- amorphous In-Ga-O with In:Ga = 1:5, O atom (neighbours Ga at 1.85 Å (which has 4 O), Ga at 1.93 Å (5 O), Ga at 1.99 Å (5 O); 1.76 Å from the defect) at an O vacancy (charge +1; the missing O was bonded to 3 Ga; nearest metals Ga at 1.5 Å, Ga at 2.4 Å, Ga at 2.7 Å, Ga at 2.8 Å and Ga at 3.1 Å): r2SCAN (remark: a learned potential made the glass; it may ionize in a larger cell; this form is never the stable one in HSE06) s contribution to the local spin moment in the PAW sphere 0.007 electrons, p contribution to the atom's net spin in its projector augmented-wave (PAW) sphere 0.030 electrons
- In-Ga-Zn oxide (amorphous, 2:1:2 metal atomic ratio), In atom (neighbours O at 2.13, 2.19, 2.22, 2.22, 2.39 and 2.53 Å; nearest metal Zn at 2.92 Å; 4.74 Å from the defect) at interstitial H (charge 0; as H on metal; nearest metals Zn at 1.7 Å, Ga at 2.0 Å, In at 2.9 Å, In at 3.0 Å and Ga at 3.2 Å): r2SCAN (remark: a learned potential made the glass; the structure isn't a minimum in HSE06; this form is never the stable one in HSE06) s contribution to the local spin moment in the PAW sphere -0.001 electrons, p contribution to the atom's net spin in its projector augmented-wave (PAW) sphere 0.000 electrons, local d spin magnetization in the PAW sphere 0.001 electrons
- In-Ga-Zn oxide (amorphous, 5:1:6 metal atomic ratio), In atom (neighbours O at 2.09, 2.14, 2.16, 2.22 and 2.24 Å; nearest metal In at 3.30 Å; 4.43 Å from the defect) at an O vacancy (charge +1; the missing O was bonded to 1 In, 1 Ga and 1 Zn; nearest metals Zn at 1.7 Å, Ga at 1.9 Å, In at 2.7 Å, Zn at 3.3 Å and Zn at 3.3 Å): LAK on r²SCAN geometries (remark: a learned potential made the glass; it may ionize in a larger cell; this form is never the stable one in HSE06) s contribution to the local spin moment in the PAW sphere 0.003 electrons, p contribution to the atom's net spin in its projector augmented-wave (PAW) sphere 0.001 electrons, local d spin magnetization in the PAW sphere 0.000 electrons
- amorphous In-Ga-Zn oxide (In:Ga:Zn = 1:3:6), O atom (neighbours Ga at 1.89 Å (which has 3 O), Zn at 1.95 Å (4 O), Zn at 1.98 Å (3 O), Zn at 2.24 Å (5 O); 2.9 Å from the defect) at an O vacancy (charge +1; the missing O was bonded to 2 Ga and 2 Zn; nearest metals Ga at 1.8 Å, Zn at 2.2 Å, Zn at 2.4 Å, Ga at 3.0 Å and Zn at 3.1 Å): LAK on r²SCAN geometries (remark: a learned potential made the glass; it may ionize in a larger cell; this form is never the stable one in HSE06) s contribution to the local spin moment in the PAW sphere 0.009 electrons, p contribution to the atom's net spin in its projector augmented-wave (PAW) sphere 0.067 electrons